First-principles data

crystal & case & method & result \\
\hline
ordered In$_{0.5}$Ga$_{0.5}$As & knocked-on gallium atom, CuAu-ordered zinc-blende lattice, recoiling atom coordinated by 4 As, 144-atom supercell at 0 K, launched along [-0.61 -1 0.69] (12° from the nearest bonded neighbour), 0.5 Å impact parameter on the As atom 2.4 Å ahead & r2SCAN molecular dynamics & highest kinetic energy reached by any atom except the primary knock-on atom after a recoil of 6.91 eV 4.3 eV; highest kinetic energy reached by any atom except the primary knock-on atom after a recoil of 8.29 eV 5.3 eV; highest kinetic energy reached by any atom except the primary knock-on atom after a recoil of 9.95 eV 6.5 eV; highest kinetic energy reached by any atom except the primary knock-on atom after a recoil of 11.9 eV 8.0 eV; highest kinetic energy reached by any atom except the primary knock-on atom after a recoil of 14.3 eV 9.8 eV; highest kinetic energy reached by any atom except the primary knock-on atom after a recoil of 15.7 eV 10.8 eV \\
WSe2 & recoiling Se atom, 2H polytype, bonded to 3 W, 150-atom cell at 0 K, at r2SCAN+rVV10's lattice, kicked along [-1 0.04 0.96 0.42], 4° from pointing at a bonded neighbour, on a line that passes 0.2 Å from the W atom 2.5 Å ahead & r2SCAN molecular dynamics & highest kinetic energy reached by any atom except the primary knock-on atom after a recoil of 6.91 eV 3.5 eV; highest kinetic energy reached by any atom except the primary knock-on atom after a recoil of 11.9 eV 6.6 eV; highest kinetic energy reached by any atom except the primary knock-on atom after a recoil of 17.2 eV 10.1 eV; highest kinetic energy reached by any atom except the primary knock-on atom after a recoil of 20.6 eV 12.5 eV; highest kinetic energy reached by any atom except the primary knock-on atom after a recoil of 24.8 eV 15.5 eV; highest kinetic energy reached by any atom except the primary knock-on atom after a recoil of 29.7 eV 19.0 eV \\
Sb2Te3 & recoiling Sb atom, tetradymite structure, bonded to 6 Te, 140-atom cell at 0 K, at r2SCAN+rVV10's lattice, kicked about 3° off the line of one of its bonds, away from that neighbour, 3° from pointing at a bonded neighbour, 127° from the c axis, on a line that passes 0.2 Å from the Te atom 3.2 Å ahead & r2SCAN molecular dynamics & highest kinetic energy reached by any atom except the primary knock-on atom after a recoil of 6.91 eV 4.1 eV; highest kinetic energy reached by any atom except the primary knock-on atom after a recoil of 9.95 eV 6.4 eV; highest kinetic energy reached by any atom except the primary knock-on atom after a recoil of 11.9 eV 8.0 eV; highest kinetic energy reached by any atom except the primary knock-on atom after a recoil of 14.3 eV 9.9 eV; highest kinetic energy reached by any atom except the primary knock-on atom after a recoil of 17.2 eV 12.4 eV; highest kinetic energy reached by any atom except the primary knock-on atom after a recoil of 20.6 eV 15.2 eV \\
aluminum fluoride & knocked-on fluorine atom, α-AlF$_3$ structure, PKA bonded to 2 Al, 176-atom cell, T = 0 K, PKA direction [-0.81 -0.19 1 0.1], 79° off the closest bond direction, path passing 0.8 Å from the F atom 3.3 Å downstream & r2SCAN molecular dynamics & highest kinetic energy reached by any atom except the primary knock-on atom after a recoil of 11.9 eV 1.8 eV; highest kinetic energy reached by any atom except the primary knock-on atom after a recoil of 14.3 eV 2.9 eV; highest kinetic energy reached by any atom except the primary knock-on atom after a recoil of 17.2 eV 4.3 eV; highest kinetic energy reached by any atom except the primary knock-on atom after a recoil of 20.6 eV 6.0 eV; highest kinetic energy reached by any atom except the primary knock-on atom after a recoil of 24.8 eV 8.1 eV; highest kinetic energy reached by any atom except the primary knock-on atom after a recoil of 29.7 eV 10.3 eV \\